Q: What does r2SCAN meta-GGA give for a zirconium-for-hafnium substitution in Hf1 Ni1 Pt1 Zn1 [I-4m2, #119] (1 in 8)?
A: The N(E) within ~0.4 eV of EF is 0.451 states/eV per atom.

Q: What does HSE06 hybrid DFT give for the (10-10) surface plane of Ge1 La2 Rh3 [P6_3/mmc, #194] (14.6 Å film)?
A: The N(E) within ~0.2 eV of EF is 0.483 states/eV per atom.

Task: estimate the DFT (PBEsol) result for Cu2 Pb1 Te4 Zn1 [Fmm2, #42].
Answer: N(E) within ~0.4 eV of EF 0.385 states/eV per atom

Task: estimate the PBEsol+DMFT result for orthorhombic SrNbO3.
Answer: calculated Eg 0.0 eV

Q: What does HSE06 hybrid DFT give for the (010) surface plane of C1 P2 Sc4 [Pbam, #55] (5.2 Å film)?
A: The work function is 3.0 eV.

Q: What does DFT (PBEsol) give for the (100) surface plane of Al1 B5 N6 [C2, #5] (4.0 Å film)?
A: The EA is 6.4 eV.

Task: estimate the HSE06 hybrid DFT result for an oxygen-for-nitrogen substitution in fluorite-type uranium dinitride (1 in 32).
Answer: calculated largest Eg near the Fermi energy 1.503 eV and calculated HOMO-LUMO energy gap ΔEHL 0.000 eV

Q: What does r2SCAN meta-GGA give for Pb3SeSTe [C2/c] (remark: doubtful)?
A: The electron effective mass is 0.16 m₀.

Q: What does HSE06 hybrid DFT give for a neutral P vacancy (site 2 of 2) in InGa4P3As2 [I-4m2] (30-atom cell, from the pure elements) (remark: doubtful: it includes the strain energy of another functional's geometry)?
A: The defect formation energy is 4.0 eV.

Q: What does HISS give for neodymium dioxide [C2/m, #12]?
A: The calculated Eg is 5.9 eV.

Task: estimate the LAK result for a platinum-for-aluminum substitution in B2 IrAl (1 in 16) (remark: doubtful: it includes the strain energy of another functional's geometry).
Answer: energy of substitution 3.3 eV

Q: What does MACE-MPA-0+D3(BJ) (machine-learned potential) give for Ag1 Ga1 P2 S1 Se5 [P1, #1]?
A: The ΔHf is -0.3 eV per atom.

Q: What does PET-OMAD-S+D3(BJ) (machine-learned potential) give for InGa5Te3Se3 [Cm]?
A: The ΔHf is -0.4 eV per atom.

Task: estimate the r2SCAN+SOC result for the (110) surface plane of Ag2 La3 Zn1 [P4/mmm, #123] (10.6 Å film) (remark: doubtful: it includes the strain energy of another functional's geometry).
Answer: E_surf 0.8 J m⁻²

Task: estimate the DFT (PBEsol) result for a neutral native tungsten interstitial in N3 W1 Y1 [Cmcm, #63] (30-atom cell, from the pure elements).
Answer: defect formation energy 4.2 eV

Task: estimate the PET-OMat-S (machine-learned potential) result for Mn1 Pd4 Pt1 [C2/m, #12] (remark: not the ground state).
Answer: isotropic shear modulus μ (Hill approximation) 51.13 GPa, aggregate Young's modulus Y (VRH) 134.2 GPa, highest Γ-point phonon frequency of the simulation cell 210.6 cm-1, energy relative to the composition-weighted average of MnPt5 and MnPd5 in their C2/m forms -12.91 meV/atom, Poisson's ratio (Voigt–Reuss–Hill average) 0.312 and longitudinal sound velocity vl (polycrystalline) 3.896 km s⁻¹